formula  space group  theory  shear modulus [GPa]  Young's modulus [GPa]  measured
monoclinic GeSe3  P21/m  r2SCAN+rVV10  10  27  GeSe3 (amorphous): shear modulus 8.61 GPa (derived from Young's modulus and Poisson's ratio), Young's modulus 16.1 GPa (293 K)
monoclinic SnGaCa2N  P21/m  r2SCAN  34  84  -
orthorhombic Ni2SiAs  Pbca  r2SCAN  66  175  -
orthorhombic Ag2BaSiS4  I222  r2SCAN+rVV10  19  51  -
tetragonal Ga4Nb2Y  I4/mmm  r2SCAN  75  187  -
cubic BiGa8Sb7  F-43m  r2SCAN+rVV10  34  83  -
monoclinic AlScMgO4  P2/m  r2SCAN+rVV10  88  227  -
tetragonal Y5Sb4S  I4/m  r2SCAN  43  107  -
rhombohedral Al3Pd4Mn  R-3m  r2SCAN  52  141  -
orthorhombic Bi3Rh2Ca3  Cmcm  r2SCAN+rVV10  30  78  -
monoclinic BiY5Te5  Cm  r2SCAN+rVV10  33  80  -
tetragonal Y3Se4  I4/mmm  r2SCAN  41  102  -